Calculated properties

With DFT-PBEsol, we obtain for AlCd4GaPd2 (P-6m2) (+2.4% biaxial strain in (0001), no Poisson relaxation) (remark: doubtful) a strain energy E_s of 14.72 meV atom⁻¹.
With DFT-PBEsol, we obtain for Al4Fe7In (P-3m1) an electronic DOS in a window of about ±0.4 eV centered on the Fermi energy of 0.835 states/eV per atom, a degree of spin polarisation around E_F of -25.56 % and a largest local spin magnetic moment μ_spin of 2.213 μB.
With DFT (LDA), we obtain for MoNbS2Se2 (R3m) an electronic DOS in a window of about ±0.2 eV centered on the Fermi energy of 0.474 states/eV per atom.
Calculations on CuGaMg4 (I422) (+2.4% biaxial strain in (110), no Poisson relaxation) with DFT-PBEsol yield an electronic DOS in a window of about ±0.2 eV centered on the Fermi energy of 0.367 states/eV per atom and a ⟨σ_∥⟩ (tension positive) of 2.754 GPa.
With TM, we obtain for Ir2La2LiMgSi4 (C222) (remark: doubtful: it includes the strain energy of another functional's geometry) an enthalpy of formation of -0.75 eV atom⁻¹.
Calculations on Al2CuO4 spinel (+1% strain along the [111] axis, no transverse cell relaxation) with DFT (r2SCAN) yield a magnetic moment of 0.14 Bohr magnetons per atom.
With WC, we obtain for GeNi2Si (P4/nmm) (remark: doubtful) an electronic DOS in a window of about ±0.2 eV centered on the Fermi energy of 0.299 states/eV per atom.
With HSE03, we obtain for CoNi2 (Cmcm) a magnetic moment of 1.16 Bohr magnetons per atom.